Relaxed structures from a DFT study of Ru substituting for Cu at the (112)[1-10] symmetric tilt grain boundary in θ-CuAl2

They can include metastable forms and reference structures, such as a clean host or a free molecule. Learned potentials proposed many of the starting structures, and made any amorphous part.

A periodic cell (Al92Cu45Ru), relaxed in r2SCAN with the first 26 atoms held:
138
Lattice="8.4873 4.8752 0 0 9.7504 0 0 0 24.1337" pbc="T T T"
Cu 2.206 10.492 0.028
Al 5.259 6.214 0.235
Cu 5.397 8.657 0.212
Al 5.373 11.349 0.301
Al 1.018 3.475 0.866
Al 1.043 8.431 1.056
Cu 7.33 7.245 1.544
Cu 3.241 7.186 1.645
Cu 7.439 12.091 1.563
Cu 3.236 2.311 1.651
Al 3.938 4.649 1.85
Al 6.684 4.675 1.794
Al 3.839 9.618 1.832
Al 6.823 9.653 1.849
Cu 1.075 7.252 22.241
Cu 5.279 7.357 22.188
Al 4.603 9.841 22.171
Cu 5.276 12.266 22.185
Cu 1.073 2.346 22.286
Al 7.438 8.477 22.813
Al 7.352 13.242 23.09
Al 3.236 3.047 23.456
Al 3.141 7.976 23.458
Al 8.261 5.855 23.911
Al 8.46 10.733 23.936
Cu 2.489 5.522 24.067
Al 1.088 1.109 2.408
Al 1.131 5.889 2.395
Al 5.324 7.298 3.09
Al 5.346 12.13 3.076
Cu 7.453 6.043 3.74
Al 2.425 3.539 3.828
Cu 3.231 6.007 3.816
Al 2.439 8.41 3.827
Al 8.252 8.431 3.783
Cu 3.222 10.9 3.831
Cu 7.491 10.934 3.794
Al 8.257 13.332 3.768
Al 5.351 4.737 4.463
Al 5.351 9.618 4.465
Al 1.097 1.233 5.218
Al 1.117 6.11 5.225
Cu 7.477 4.851 5.844
Al 4.001 2.389 5.899
Cu 3.227 4.82 5.907
Al 3.992 7.26 5.901
Al 6.711 7.288 5.853
Cu 3.229 9.702 5.901
Cu 7.475 9.731 5.86
Al 6.712 12.172 5.871
Al 1.106 3.578 6.533
Al 1.106 8.446 6.528
Al 5.361 4.916 7.288
Al 5.352 9.798 7.298
Al 8.268 6.148 7.916
Cu 7.483 8.537 7.926
Al 8.287 11.033 7.931
Cu 3.235 3.64 7.999
Al 2.467 6.077 8.009
Cu 3.226 8.497 7.987
Al 2.45 10.969 7.973
Cu 7.486 13.42 7.956
Al 5.352 7.253 8.6
Al 5.36 12.147 8.619
Al 1.09 3.681 9.345
Al 1.117 8.715 9.32
Al 6.765 9.894 9.836
Al 6.77 4.986 9.893
Al 3.948 9.722 10.009
Cu 3.211 2.372 10.095
Al 3.877 4.789 10.14
Cu 3.224 7.277 10.12
Cu 7.402 7.394 10.114
Cu 7.425 12.285 10.205
Al 1.068 6.155 10.788
Al 1.149 1.484 11.211
Al 5.369 6.669 11.39
Al 5.231 11.624 11.383
Al 0.27 8.77 11.83
Al 8.462 8.78 11.864
Cu 5.931 9.136 11.957
Cu 6.347 4.092 12.123
Cu 3.121 6.005 12.32
Al 3.217 8.435 12.297
Al 3.068 3.26 12.383
Al 7.451 11.164 12.882
Al 7.401 6.151 13.207
Ru 0.995 2.533 13.636
Cu 1.145 7.378 13.617
Cu 5.218 7.438 13.703
Cu 5.26 12.298 13.729
Al 1.632 4.961 13.901
Al 4.686 4.988 13.876
Al 1.834 9.961 13.892
Al 4.577 9.955 13.925
Al 7.379 8.713 14.453
Al 7.397 13.456 14.495
Al 3.109 2.479 15.127
Al 3.159 7.322 15.136
Al 0.234 1.311 15.819
Cu 1.038 8.564 15.825
Cu 1.007 3.74 15.935
Cu 5.232 3.708 15.909
Al 0.248 6.202 15.878
Al 6.027 6.191 15.91
Cu 5.283 8.597 15.888
Al 6.063 11.076 15.903
Al 3.149 9.873 16.53
Al 3.145 5.019 16.559
Al 7.365 8.542 17.317
Al 7.39 13.397 17.285
Al 1.78 7.35 17.937
Cu 1.013 9.788 17.905
Al 1.774 2.463 17.966
Cu 1.016 4.909 17.971
Cu 5.262 4.915 17.983
Al 4.49 7.36 17.964
Cu 5.252 9.809 17.98
Al 4.483 12.237 17.971
Al 7.39 6.17 18.584
Al 7.378 11.061 18.611
Al 3.145 4.855 19.384
Al 3.125 9.718 19.354
Cu 1.002 1.221 20.02
Al 0.203 3.603 20.015
Cu 1.006 6.117 20.021
Al 0.219 8.498 19.994
Al 6.046 3.669 20.057
Cu 5.266 6.141 20.056
Al 6.032 8.558 20.061
Cu 5.257 10.999 20.075
Al 3.126 2.493 20.687
Al 3.135 7.388 20.687
Al 7.384 5.935 21.383
Al 7.395 10.93 21.407
Al 1.728 4.75 21.916
Al 1.754 9.652 21.926
Al 4.547 4.924 22.08

A periodic cell (Al92Cu45Ru), relaxed in r2SCAN with the first 26 atoms held:
138
Lattice="8.4873 4.8752 0 0 9.7504 0 0 0 24.1337" pbc="T T T"
Cu 2.206 10.492 0.028
Al 5.259 6.214 0.235
Cu 5.397 8.657 0.212
Al 5.373 11.349 0.301
Al 1.018 3.475 0.866
Al 1.043 8.431 1.056
Cu 7.33 7.245 1.544
Cu 3.241 7.186 1.645
Cu 7.439 12.091 1.563
Cu 3.236 2.311 1.651
Al 3.938 4.649 1.85
Al 6.684 4.675 1.794
Al 3.839 9.618 1.832
Al 6.823 9.653 1.849
Cu 1.075 7.252 22.241
Cu 5.279 7.357 22.188
Al 4.603 9.841 22.171
Cu 5.276 12.266 22.185
Cu 1.073 2.346 22.286
Al 7.438 8.477 22.813
Al 7.352 13.242 23.09
Al 3.236 3.047 23.456
Al 3.141 7.976 23.458
Al 8.261 5.855 23.911
Al 8.46 10.733 23.936
Cu 2.489 5.522 24.067
Al 1.086 1.113 2.404
Al 1.131 5.88 2.392
Al 5.321 7.295 3.087
Al 5.347 12.121 3.081
Cu 7.45 6.048 3.739
Al 2.416 3.525 3.824
Cu 3.228 5.998 3.813
Al 2.441 8.399 3.834
Al 8.247 8.43 3.789
Cu 3.223 10.885 3.833
Cu 7.493 10.919 3.798
Al 8.258 13.323 3.76
Al 5.341 4.734 4.448
Al 5.356 9.607 4.474
Al 1.102 1.221 5.211
Al 1.112 6.079 5.228
Cu 7.471 4.847 5.813
Al 6.711 12.159 5.844
Al 3.999 2.365 5.908
Cu 3.214 4.789 5.899
Al 3.991 7.232 5.906
Al 6.707 7.283 5.86
Cu 3.239 9.68 5.904
Cu 7.471 9.73 5.89
Al 1.093 3.551 6.535
Al 1.112 8.447 6.498
Al 5.341 4.908 7.258
Al 5.338 9.776 7.323
Al 8.254 6.135 7.915
Cu 7.469 8.495 7.943
Cu 7.478 13.433 7.872
Cu 3.246 3.587 7.989
Al 2.447 6.042 7.974
Cu 3.206 8.462 7.987
Al 2.442 10.928 7.984
Al 8.259 11.042 7.983
Al 5.352 7.222 8.632
Al 5.394 12.139 8.649
Al 1.088 3.634 9.322
Al 1.067 8.667 9.306
Al 6.742 9.872 9.845
Al 6.714 4.918 9.852
Al 3.926 9.692 10.025
Cu 3.192 2.35 10.111
Al 3.83 4.779 10.088
Cu 3.228 7.264 10.114
Cu 7.395 7.349 10.171
Ru 7.461 12.265 10.236
Al 1.058 6.078 10.608
Al 1.141 1.406 11.085
Al 5.334 6.593 11.413
Al 5.256 11.627 11.37
Al 0.004 3.869 11.86
Al 0.231 8.794 11.869
Cu 5.938 9.051 11.964
Cu 6.277 4.175 12.147
Cu 3.028 5.946 12.237
Al 3.217 8.379 12.32
Al 3.1 3.271 12.368
Al 7.526 11.243 12.699
Al 7.43 6.214 13.154
Cu 1.04 2.542 13.647
Cu 1.164 7.425 13.678
Cu 5.236 7.455 13.734
Cu 5.23 12.331 13.728
Al 1.577 5.003 13.86
Al 4.608 5.028 13.89
Al 1.809 9.961 13.873
Al 4.557 10.001 13.878
Al 7.337 8.829 14.416
Al 7.4 13.48 14.474
Al 3.131 2.527 15.149
Al 3.17 7.362 15.191
Al 0.23 1.32 15.837
Cu 0.982 3.734 15.846
Cu 1.032 8.614 15.839
Cu 5.255 3.753 15.901
Al 0.231 6.226 15.867
Al 6.031 6.237 15.888
Cu 5.261 8.659 15.879
Al 6.049 11.117 15.896
Al 3.126 5.031 16.534
Al 3.137 9.924 16.537
Al 7.369 8.546 17.28
Al 7.384 13.422 17.29
Al 1.774 2.485 17.929
Cu 1.011 4.923 17.933
Al 1.776 7.362 17.942
Cu 1.008 9.803 17.922
Cu 5.254 4.951 17.97
Al 4.493 7.394 17.962
Cu 5.257 9.836 17.979
Al 4.48 12.265 17.973
Al 7.379 6.207 18.589
Al 7.383 11.075 18.598
Al 3.133 4.858 19.368
Al 3.128 9.74 19.358
Cu 1.002 1.241 20.016
Al 0.199 3.619 19.991
Cu 1.002 6.119 20.017
Al 0.214 8.506 20.003
Al 6.037 3.688 20.053
Cu 5.258 6.154 20.052
Al 6.028 8.571 20.066
Cu 5.258 11.018 20.073
Al 3.125 2.508 20.69
Al 3.13 7.396 20.682
Al 7.382 5.948 21.377
Al 7.394 10.927 21.403
Al 1.724 4.748 21.911
Al 1.754 9.658 21.923
Al 4.546 4.929 22.08

A periodic cell (Al92Cu45Ru), relaxed in r2SCAN with the first 26 atoms held:
138
Lattice="8.4873 4.8752 0 0 9.7504 0 0 0 24.1337" pbc="T T T"
Cu 2.206 10.492 0.028
Al 5.259 6.214 0.235
Cu 5.397 8.657 0.212
Al 5.373 11.349 0.301
Al 1.018 3.475 0.866
Al 1.043 8.431 1.056
Cu 7.33 7.245 1.544
Cu 3.241 7.186 1.645
Cu 7.439 12.091 1.563
Cu 3.236 2.311 1.651
Al 3.938 4.649 1.85
Al 6.684 4.675 1.794
Al 3.839 9.618 1.832
Al 6.823 9.653 1.849
Cu 1.075 7.252 22.241
Cu 5.279 7.357 22.188
Al 4.603 9.841 22.171
Cu 5.276 12.266 22.185
Cu 1.073 2.346 22.286
Al 7.438 8.477 22.813
Al 7.352 13.242 23.09
Al 3.236 3.047 23.456
Al 3.141 7.976 23.458
Al 8.261 5.855 23.911
Al 8.46 10.733 23.936
Cu 2.489 5.522 24.067
Al 1.085 1.107 2.407
Al 1.13 5.886 2.39
Al 5.323 7.29 3.095
Al 5.343 12.129 3.074
Cu 7.451 6.034 3.747
Al 2.42 3.529 3.833
Cu 3.231 5.998 3.816
Al 2.432 8.399 3.822
Al 8.252 8.423 3.779
Cu 3.218 10.891 3.829
Cu 7.487 10.938 3.795
Al 8.249 13.333 3.772
Al 5.353 4.728 4.467
Al 5.34 9.613 4.456
Al 1.089 1.213 5.221
Al 1.119 6.089 5.217
Al 6.721 7.277 5.85
Cu 7.464 9.721 5.84
Al 3.987 2.364 5.91
Cu 3.233 4.798 5.906
Cu 7.473 4.858 5.87
Al 3.998 7.24 5.902
Cu 3.212 9.681 5.894
Al 6.699 12.168 5.868
Al 1.103 3.567 6.509
Al 1.091 8.428 6.512
Al 5.34 4.902 7.303
Al 5.336 9.794 7.28
Cu 7.477 8.555 7.887
Al 8.263 11.023 7.919
Cu 7.459 13.38 7.944
Cu 3.201 3.602 8
Al 2.456 6.054 7.991
Al 8.233 6.15 8.017
Cu 3.244 8.461 7.966
Al 2.428 10.93 7.975
Al 5.382 7.255 8.632
Al 5.353 12.119 8.642
Al 1.057 3.727 9.319
Al 1.098 8.595 9.264
Al 6.703 4.958 9.885
Al 6.762 9.825 9.861
Al 3.901 9.696 9.998
Cu 3.23 2.36 10.115
Al 3.865 4.773 10.107
Cu 3.182 7.271 10.11
Ru 7.417 7.371 10.235
Cu 7.407 12.256 10.213
Al 1.104 1.281 10.694
Al 1.058 6.162 10.769
Al 5.298 6.704 11.364
Al 5.252 11.528 11.409
Al 0.294 8.742 11.812
Al 0.105 3.907 11.89
Cu 6.351 4.02 12.113
Cu 6.072 9.103 12.08
Cu 3.108 5.975 12.285
Al 3.226 8.419 12.307
Al 3.096 3.234 12.38
Al 7.548 6.294 12.712
Al 7.486 11.166 12.949
Cu 1.177 7.383 13.627
Cu 1.051 2.572 13.721
Cu 5.231 7.431 13.727
Cu 5.252 12.307 13.742
Al 4.718 5.007 13.83
Al 1.775 9.994 13.817
Al 1.709 4.981 13.944
Al 4.547 9.973 13.92
Al 7.412 13.62 14.433
Al 7.36 8.681 14.455
Al 3.151 2.513 15.167
Al 3.164 7.35 15.176
Al 0.222 1.322 15.849
Al 0.242 6.22 15.843
Cu 1.025 8.622 15.791
Cu 0.999 3.722 15.899
Cu 5.274 3.758 15.89
Al 6.035 6.23 15.894
Cu 5.256 8.63 15.891
Al 6.063 11.102 15.892
Al 3.143 5.029 16.549
Al 3.132 9.906 16.528
Al 7.367 8.548 17.296
Al 7.396 13.413 17.273
Cu 1.014 4.929 17.944
Al 1.77 7.365 17.923
Cu 1.013 9.793 17.915
Al 1.787 2.475 17.952
Cu 5.261 4.941 17.974
Al 4.489 7.383 17.968
Cu 5.256 9.832 17.976
Al 4.496 12.261 17.964
Al 7.385 6.194 18.588
Al 7.383 11.078 18.597
Al 3.138 4.859 19.374
Al 3.128 9.733 19.354
Cu 1.003 1.236 20.018
Al 0.203 3.618 20
Cu 1.005 6.119 20.017
Al 0.215 8.504 19.995
Al 6.041 3.682 20.053
Cu 5.261 6.152 20.054
Al 6.029 8.569 20.067
Cu 5.26 11.012 20.072
Al 3.128 2.503 20.689
Al 3.133 7.396 20.684
Al 7.383 5.94 21.379
Al 7.395 10.933 21.401
Al 1.726 4.75 21.913
Al 1.756 9.656 21.923
Al 4.55 4.927 22.08

A periodic cell (Al92Cu45Ru), relaxed in r2SCAN with the first 26 atoms held:
138
Lattice="8.4873 4.8752 0 0 9.7504 0 0 0 24.1337" pbc="T T T"
Cu 2.206 10.492 0.028
Al 5.259 6.214 0.235
Cu 5.397 8.657 0.212
Al 5.373 11.349 0.301
Al 1.018 3.475 0.866
Al 1.043 8.431 1.056
Cu 7.33 7.245 1.544
Cu 3.241 7.186 1.645
Cu 7.439 12.091 1.563
Cu 3.236 2.311 1.651
Al 3.938 4.649 1.85
Al 6.684 4.675 1.794
Al 3.839 9.618 1.832
Al 6.823 9.653 1.849
Cu 1.075 7.252 22.241
Cu 5.279 7.357 22.188
Al 4.603 9.841 22.171
Cu 5.276 12.266 22.185
Cu 1.073 2.346 22.286
Al 7.438 8.477 22.813
Al 7.352 13.242 23.09
Al 3.236 3.047 23.456
Al 3.141 7.976 23.458
Al 8.261 5.855 23.911
Al 8.46 10.733 23.936
Cu 2.489 5.522 24.067
Al 1.09 1.115 2.409
Al 1.134 5.882 2.394
Al 5.323 7.299 3.088
Al 5.347 12.131 3.077
Cu 7.456 6.048 3.738
Al 2.426 3.539 3.832
Cu 3.233 6.007 3.814
Al 2.445 8.409 3.83
Al 8.257 8.432 3.786
Cu 3.226 10.898 3.837
Cu 7.494 10.933 3.793
Al 8.258 13.334 3.764
Al 5.353 4.74 4.457
Al 5.355 9.616 4.471
Al 1.102 1.243 5.22
Al 1.121 6.104 5.224
Cu 7.482 4.863 5.834
Al 3.994 2.387 5.913
Cu 3.233 4.817 5.91
Al 4.001 7.258 5.898
Al 6.722 7.295 5.867
Cu 3.234 9.703 5.906
Cu 7.478 9.728 5.864
Al 6.706 12.173 5.854
Al 1.115 8.455 6.522
Al 1.11 3.576 6.551
Al 5.36 4.926 7.28
Al 5.361 9.795 7.311
Al 8.289 6.155 7.924
Al 8.292 11.045 7.91
Cu 7.486 13.422 7.912
Cu 3.224 3.64 8.016
Al 2.464 6.086 7.988
Cu 3.244 8.5 7.989
Cu 7.502 8.555 7.958
Al 2.468 10.953 8.007
Al 5.369 7.263 8.605
Al 5.357 12.145 8.603
Al 1.109 8.639 9.32
Al 1.108 3.82 9.393
Al 6.744 5.004 9.831
Al 6.811 9.912 9.88
Cu 3.227 2.369 10.115
Al 3.927 4.792 10.114
Cu 3.217 7.255 10.099
Cu 7.438 7.393 10.141
Al 3.943 9.698 10.068
Cu 7.41 12.319 10.131
Al 1.143 1.395 11.009
Al 1.018 6.295 11.08
Al 5.354 6.741 11.358
Al 5.303 11.624 11.384
Al 0.131 8.82 11.834
Al 0.003 3.873 11.891
Cu 6.161 4.215 12.04
Cu 5.99 9.151 12.027
Cu 3.182 5.93 12.277
Al 3.127 8.367 12.309
Al 3.124 3.272 12.368
Al 7.425 6.212 13.095
Al 7.406 11.059 13.15
Cu 1.044 2.53 13.64
Ru 1.081 7.372 13.575
Cu 5.23 7.432 13.71
Cu 5.235 12.318 13.72
Al 1.696 4.974 13.919
Al 4.649 4.992 13.947
Al 1.731 9.91 13.872
Al 4.494 9.973 13.911
Al 7.425 13.511 14.442
Al 7.335 8.648 14.499
Al 3.137 2.493 15.13
Al 3.114 7.32 15.126
Al 0.242 6.208 15.811
Al 0.223 1.311 15.864
Cu 1.002 3.679 15.873
Cu 5.299 3.709 15.911
Al 6.032 6.221 15.906
Cu 1.018 8.618 15.88
Cu 5.209 8.604 15.89
Al 6.046 11.057 15.894
Al 3.143 4.998 16.539
Al 3.132 9.898 16.547
Al 7.361 8.525 17.291
Al 7.384 13.411 17.308
Al 1.785 2.47 17.942
Cu 1.007 4.916 17.921
Al 1.76 7.343 17.947
Cu 1.009 9.785 17.942
Cu 5.252 4.926 17.977
Al 4.478 7.367 17.967
Cu 5.254 9.806 17.984
Al 4.493 12.237 17.967
Al 7.374 6.187 18.602
Al 7.384 11.046 18.595
Al 3.13 4.843 19.367
Al 3.131 9.731 19.368
Cu 1.002 1.237 20.018
Al 0.2 3.613 19.989
Cu 1 6.103 20.015
Al 0.214 8.492 20.014
Al 6.039 3.675 20.051
Cu 5.255 6.139 20.057
Al 6.029 8.556 20.069
Cu 5.259 11.005 20.074
Al 3.126 2.5 20.691
Al 3.128 7.383 20.68
Al 7.381 5.94 21.383
Al 7.394 10.925 21.404
Al 1.724 4.744 21.911
Al 1.757 9.658 21.924
Al 4.544 4.927 22.083

A periodic cell (Al92Cu45Ru), relaxed in r2SCAN with the first 26 atoms held:
138
Lattice="8.4873 4.8752 0 0 9.7504 0 0 0 24.1337" pbc="T T T"
Cu 2.206 10.492 0.028
Al 5.259 6.214 0.235
Cu 5.397 8.657 0.212
Al 5.373 11.349 0.301
Al 1.018 3.475 0.866
Al 1.043 8.431 1.056
Cu 7.33 7.245 1.544
Cu 3.241 7.186 1.645
Cu 7.439 12.091 1.563
Cu 3.236 2.311 1.651
Al 3.938 4.649 1.85
Al 6.684 4.675 1.794
Al 3.839 9.618 1.832
Al 6.823 9.653 1.849
Cu 1.075 7.252 22.241
Cu 5.279 7.357 22.188
Al 4.603 9.841 22.171
Cu 5.276 12.266 22.185
Cu 1.073 2.346 22.286
Al 7.438 8.477 22.813
Al 7.352 13.242 23.09
Al 3.236 3.047 23.456
Al 3.141 7.976 23.458
Al 8.261 5.855 23.911
Al 8.46 10.733 23.936
Cu 2.489 5.522 24.067
Al 1.087 1.111 2.406
Al 1.133 5.884 2.393
Al 5.322 7.303 3.081
Al 5.345 12.132 3.075
Cu 7.451 6.051 3.737
Al 2.422 3.544 3.829
Cu 3.232 6.013 3.816
Al 2.443 8.415 3.83
Al 8.252 8.435 3.788
Cu 3.223 10.903 3.832
Cu 7.489 10.937 3.793
Al 8.258 13.337 3.765
Al 5.349 4.747 4.454
Al 5.349 9.615 4.468
Al 1.099 1.247 5.216
Al 1.115 6.111 5.222
Cu 7.477 4.869 5.832
Al 3.994 2.4 5.902
Cu 3.226 4.831 5.908
Al 3.996 7.269 5.905
Al 6.708 7.301 5.86
Cu 3.233 9.712 5.905
Cu 7.469 9.737 5.863
Al 6.699 12.18 5.853
Al 1.101 3.596 6.543
Al 1.115 8.467 6.517
Al 5.354 4.938 7.275
Al 5.351 9.822 7.315
Al 8.281 6.162 7.912
Cu 7.48 8.56 7.948
Al 8.287 11.045 7.912
Cu 7.49 13.426 7.906
Cu 3.221 3.657 8
Al 2.461 6.091 8.007
Cu 3.233 8.511 7.996
Al 2.455 10.979 7.98
Al 5.352 7.273 8.618
Al 5.349 12.174 8.621
Al 1.11 8.713 9.32
Al 1.085 3.781 9.377
Al 6.71 5.005 9.797
Al 6.777 9.923 9.868
Al 3.944 9.755 10.027
Cu 3.183 2.406 10.098
Cu 3.191 7.281 10.121
Cu 7.446 7.38 10.111
Cu 7.45 12.323 10.122
Al 3.862 4.808 10.155
Al 1.016 6.198 10.913
Al 1.151 1.426 11.065
Al 5.358 6.729 11.365
Al 5.294 11.701 11.354
Al 0.137 8.809 11.828
Al 8.358 8.754 11.912
Cu 6.2 4.288 12.018
Cu 5.825 9.214 11.992
Cu 3.118 6.025 12.337
Al 3.187 8.449 12.288
Al 3.156 3.231 12.409
Al 7.414 6.201 13.139
Al 7.395 11.086 13.105
Cu 1.011 2.53 13.624
Cu 1.115 7.379 13.568
Cu 5.211 7.45 13.701
Ru 5.266 12.284 13.726
Al 1.577 4.958 13.838
Al 4.626 4.97 13.93
Al 1.696 9.92 13.85
Al 4.429 9.991 13.984
Al 7.342 8.659 14.513
Al 7.353 13.515 14.464
Al 3.132 7.308 15.106
Al 3.16 2.47 15.152
Al 0.223 1.284 15.848
Cu 0.989 8.545 15.81
Cu 1.03 3.672 15.86
Al 0.248 6.154 15.863
Al 6.025 6.224 15.926
Cu 5.224 8.583 15.905
Al 6.051 11.089 15.879
Cu 5.255 3.769 15.983
Al 3.102 9.846 16.534
Al 3.117 5.019 16.557
Al 7.361 8.521 17.293
Al 7.389 13.402 17.311
Al 1.793 2.444 17.927
Cu 1.005 4.878 17.944
Al 1.768 7.324 17.922
Cu 1.009 9.764 17.915
Cu 5.252 4.935 18.014
Al 4.472 7.373 17.988
Cu 5.247 9.816 17.972
Al 4.5 12.245 18.008
Al 7.387 6.179 18.605
Al 7.374 11.039 18.59
Al 3.128 4.85 19.382
Al 3.129 9.713 19.358
Cu 1.008 1.217 20.014
Al 0.198 3.594 20
Cu 0.996 6.099 20.014
Al 0.212 8.485 19.993
Al 6.043 3.675 20.073
Cu 5.259 6.149 20.065
Al 6.025 8.56 20.066
Cu 5.261 10.998 20.078
Al 3.127 2.49 20.687
Al 3.127 7.382 20.688
Al 7.386 5.939 21.384
Al 7.396 10.924 21.404
Al 1.727 4.744 21.911
Al 1.753 9.652 21.924
Al 4.545 4.929 22.089

A periodic cell (Al92Cu45Ru), relaxed in r2SCAN with the first 26 atoms held:
138
Lattice="8.4873 4.8752 0 0 9.7504 0 0 0 24.1337" pbc="T T T"
Cu 2.206 10.492 0.028
Al 5.259 6.214 0.235
Cu 5.397 8.657 0.212
Al 5.373 11.349 0.301
Al 1.018 3.475 0.866
Al 1.043 8.431 1.056
Cu 7.33 7.245 1.544
Cu 3.241 7.186 1.645
Cu 7.439 12.091 1.563
Cu 3.236 2.311 1.651
Al 3.938 4.649 1.85
Al 6.684 4.675 1.794
Al 3.839 9.618 1.832
Al 6.823 9.653 1.849
Cu 1.075 7.252 22.241
Cu 5.279 7.357 22.188
Al 4.603 9.841 22.171
Cu 5.276 12.266 22.185
Cu 1.073 2.346 22.286
Al 7.438 8.477 22.813
Al 7.352 13.242 23.09
Al 3.236 3.047 23.456
Al 3.141 7.976 23.458
Al 8.261 5.855 23.911
Al 8.46 10.733 23.936
Cu 2.489 5.522 24.067
Al 1.089 1.111 2.408
Al 1.132 5.884 2.393
Al 5.323 7.297 3.088
Al 5.346 12.131 3.07
Cu 7.452 6.045 3.74
Al 2.426 3.541 3.829
Cu 3.234 6.009 3.815
Al 2.44 8.411 3.828
Al 8.255 8.433 3.781
Cu 3.224 10.901 3.834
Cu 7.49 10.936 3.793
Al 8.255 13.333 3.769
Al 5.352 4.733 4.461
Al 5.351 9.622 4.463
Al 1.097 1.235 5.218
Al 1.119 6.108 5.221
Cu 7.475 4.856 5.844
Al 4.002 2.39 5.907
Cu 3.236 4.822 5.909
Al 3.996 7.264 5.897
Al 6.709 7.293 5.852
Cu 3.229 9.707 5.902
Cu 7.475 9.733 5.856
Al 6.705 12.174 5.869
Al 1.113 3.587 6.526
Al 1.105 8.458 6.524
Al 5.361 4.936 7.3
Al 5.352 9.802 7.297
Al 8.278 6.146 7.913
Cu 7.494 8.541 7.92
Al 8.29 11.039 7.919
Cu 7.482 13.42 7.947
Cu 3.235 3.641 8.006
Al 2.464 6.085 7.992
Cu 3.228 8.502 7.979
Al 2.457 10.963 7.991
Al 5.355 7.274 8.621
Al 5.363 12.152 8.625
Al 1.101 3.747 9.341
Al 1.105 8.696 9.323
Al 6.763 9.898 9.818
Al 6.751 4.997 9.874
Al 3.925 9.712 10.036
Cu 3.202 2.379 10.109
Al 3.913 4.811 10.111
Cu 3.192 7.287 10.106
Cu 7.452 7.388 10.092
Cu 7.441 12.292 10.197
Al 1.069 6.17 10.816
Al 1.125 1.425 11.054
Al 5.38 6.738 11.362
Al 5.25 11.623 11.373
Al 0.2 8.8 11.862
Al 8.448 8.764 11.856
Cu 5.959 9.226 11.961
Cu 6.255 4.128 12.101
Cu 3.131 5.965 12.28
Al 3.257 8.392 12.326
Al 3.121 3.296 12.364
Al 7.454 11.163 12.916
Al 7.383 6.18 13.215
Cu 1.041 2.527 13.604
Cu 1.121 7.382 13.615
Ru 5.228 7.413 13.71
Cu 5.238 12.309 13.728
Al 1.601 4.964 13.859
Al 1.794 9.949 13.851
Al 4.604 5.009 13.959
Al 4.55 9.941 13.961
Al 7.3 8.718 14.453
Al 7.396 13.474 14.489
Al 3.129 2.49 15.117
Al 3.177 7.307 15.158
Al 0.238 1.274 15.843
Cu 0.964 3.683 15.844
Al 0.248 6.184 15.845
Cu 1.05 8.568 15.814
Cu 5.253 3.702 15.928
Al 6.038 6.239 15.887
Al 6.063 11.103 15.935
Cu 5.251 8.663 15.972
Al 3.115 4.98 16.54
Al 3.118 9.899 16.552
Al 7.378 8.544 17.316
Al 7.386 13.396 17.285
Al 1.773 2.453 17.924
Cu 1.016 4.897 17.931
Al 1.779 7.333 17.917
Cu 1.004 9.766 17.921
Cu 5.255 4.942 17.969
Al 4.492 7.376 18.001
Cu 5.253 9.824 18.018
Al 4.476 12.254 17.991
Al 7.377 6.176 18.584
Al 7.392 11.059 18.612
Al 3.138 4.841 19.368
Al 3.121 9.729 19.369
Cu 0.999 1.224 20.015
Al 0.204 3.603 19.986
Cu 1.01 6.101 20.013
Al 0.215 8.486 20
Al 6.04 3.68 20.054
Cu 5.263 6.14 20.061
Al 6.035 8.561 20.082
Cu 5.26 11.016 20.081
Al 3.124 2.498 20.692
Al 3.132 7.381 20.681
Al 7.385 5.936 21.38
Al 7.398 10.928 21.406
Al 1.727 4.745 21.912
Al 1.754 9.652 21.924
Al 4.551 4.924 22.085
